Task: estimate the r2SCAN ΔSCF on HSE06 geometries result for an O atom (bonded to 2 Si at 1.65 Å with an angle of 127°; 2.5 Å from the defect's centre; 1.4 Å into the Si0.5Ge0.5 from the interface) at interstitial H (charge 0; spin moment 1 μB; 0.6 Å into the amorphous SiO2 from the interface) in a stack of SiO2/Si0.5Ge0.5(001) stack with the Si0.5Ge0.5 coherently strained to silicon (remark: atoms' shifts narrowly missed their lab check; one small model of the interface; the alloy is an ordered stand-in; the mean of any spin-split line; includes a wider rearrangement of the stack; includes this model's interface dipole).
Answer: ΔEB(O 1s) referenced to the average line position inside the a-SiO2 layer without the defect -1.34 eV

Task: estimate the ωB97X-D3(BJ) result for the reactant complex of the gas-phase ligand exchange Zr(C2H5)F3 + Zn(C2H5)2 → Zr(C2H5)2F2 + Zn(C2H5)F (singlet).
Answer: interatomic distance R(Zr-F) for the bond cleaved during the reaction 1.93 Å, Mayer bond order (MBO) of the Zr–F bond cleaved during the reaction 0.86, interatomic distance R(Zn-C) for the bond cleaved during the reaction 1.98 Å, Mayer bond order (MBO) of the Zn–C bond cleaved during the reaction 0.88, r_Zr–C (bond formed during the reaction) 2.87 Å and Mayer bond order of the Zr–C bond formed in the reaction 0.14

Q: What does HSE06 on r2SCAN geometries give for a Zn atom (bonded to 4 O; 2.67 Å from the defect) at interstitial H (charge -1; as a hydroxyl; nearest metals Zn at 2.5 Å, Zn at 2.6 Å, Zn at 2.7 Å, Zn at 2.7 Å and In at 2.9 Å) in amorphous In-Zn mixed oxide with a molar In-to-Zn ratio of 1:3 (remark: such values missed their lab check; a learned potential made the glass; it may ionize in a larger cell; metals trap two of the electrons, and in HSE06 such forms are almost never as stable as charge +1; includes a lasting rearrangement of the glass)?
A: The ⁶⁷Zn quadrupole coupling constant (C_Q) is 11.5 MHz.

Q: What does PBEsol (partly with r2SCAN force constants) + T-matrix and Boltzmann transport give for Fe incorporated on the In sublattice (FeIn) in bixbyite diindium trioxide (S6 In site, charge state +1, 4 unpaired electrons, phonon scattering by free carriers neglected) (remark: the same calculation in r2SCAN missed its lab check on dopants that give free carriers; the defect's scattering is probably a little low; leaves out scattering by the defect's spin or reorientation; the change in the bonds probably reaches beyond the atoms calculated)?
A: The kL (300 K, defect conc. 1e17 cm⁻³) is 12.8 W m-1 K-1, the 300 K lattice thermal conductivity at a defect density of 1E18 cm-3 is 12.8 W m-1 K-1, the kL (300 K, defect conc. 1e19 cm⁻³) is 12.6 W m-1 K-1, the lattice thermal conductivity (LTC) with 1 × 10^20 defects/cm^3 at T = 300 K is 11.1 W m-1 K-1 and the lattice thermal conductivity κL (300 K, 1e21 defects/cm³) is 7.12 W m-1 K-1.

Task: estimate the ωB97X-D3(BJ) result for an intermediate of the gas-phase ligand exchange Ti(CH3)Cl3 + AlH(CH3)2 → TiH(CH3)Cl2 + Al(CH3)2Cl (singlet, with both the old and the new bonds).
Answer: r_Al–Cl (bond formed during the reaction) 2.25 Å and Mayer bond order of the Al–Cl bond formed in the reaction 0.66

Task: estimate the rev-vdW-DF2 result for the reaction Si3H8* → SiH3SiH2* + SiH3* on Si-terminated PtSi(011) (axes b < a < c) precovered with 6.3 Cl per nm² (1.58 nm² cell) (remark: this method missed its lab check on clean surfaces' barriers; the surface itself rearranges).
Answer: reverse Ea relative to isolated adsorbed products 1.88 eV

Task: estimate the optB88-vdW//rev-vdW-DF2 result for the reaction Ru(CH3)Cp(CO)2* → Ru(CH3)Cp(CO)* + CO* on Ru(0001) precovered with 6.3 CH3 per nm² (lateral cell area: 1.59 nm²) (remark: the same calculation in rev-vdW-DF2 missed its lab check on clean surfaces' barriers; the layer rearranges into a higher form than its reference, and a lower one may exist; the search may have missed a lower arrangement of the layer; any barrier to entering the layer is left out).
Answer: transition-state energy relative to the gas-phase reactant -1.15 eV

Task: estimate the r2SCAN with HSE06 band edges result for Zn incorporated on the Al sublattice (ZnAl) in cubic ordered Ga0.25Al0.75P (P-43m) (alloy with an ordered atomic arrangement) (remark: a further charge may be stable; this method missed its lab check).
Answer: most positive stable charge 0.00 e and lowest stable charge state -1 e

Task: estimate the r2SCAN on HSE06 geometries result for the Sc–O complex (ScAl–ON) in AlN (aluminium nitride) (charge 0, spin 1/2, about C1 symmetry, nucleus: Al with 4 N at 1.87 to 1.90 Å, 5.31 Å from the atom with the most spin) (remark: the isotropic part lacks core polarization).
Answer: ²⁷Al Fermi contact coupling A_iso 30.8 MHz and axial part b of the aluminum-27 hyperfine interaction (A∥ = A_iso + 2b) 1.69 MHz

Q: What does r2SCAN on r2SCAN+rVV10 geometries give for HfS2 (P-3m1) with Br on 5.56% of the S sites (1.7×10²¹ cm⁻³) (bulk layered crystal, periodic array of neutral dopants, at the undoped r2SCAN+rVV10 lattice, no spin-orbit coupling) (remark: not checked against measurements)?
A: The scattering potential of the dopant for conduction electrons (product of cell volume and r.m.s. matrix element, wave vector change 0.76 Å⁻¹, 0.17 eV from the band edge) is 21 eV Å³.

Q: What does r2SCAN+rVV10 give for the band of the antisymmetric N-H stretch of weakly hydrogen-bonded NH2 bonded to Ga (4 modes per cell) at the reacting site before the step N-H* + HfCl4 → N-HfCl3* + HCl on GaN(10-10) fully covered with Ga–NH2 and N–H groups (one adsorbate per top-layer Ga or N) (A_cell = 1.0 nm²) (remark: not checked against measurements)?
A: The IR band intensity per simulation cell (electric field along the surface normal) is 0.2 km/mol.

Task: estimate the r2SCAN result for an O atom (bonded to 2 Ga and 1 Zn; 3.34 Å from the defect) at interstitial H (charge -1; as a hydroxyl; nearest metals Zn at 2.4 Å, Ga at 2.5 Å, Ga at 2.6 Å, Zn at 2.7 Å and Ga at 3.0 Å) in amorphous Ga-Zn mixed oxide with a molar Ga-to-Zn ratio of 1:1 (remark: such values missed their lab check; a learned potential made the glass; metals trap two of the electrons; includes a lasting rearrangement of the glass).
Answer: ¹⁷O quadrupolar coupling constant C_Q 4.45 MHz and electric field gradient asymmetry parameter 0.37